Calculated properties

With r2SCAN, we obtain for B1 Ir6 Y2 (space group Fm-3m) a shear modulus of elasticity of 123 GPa and a Young's modulus of 314 GPa.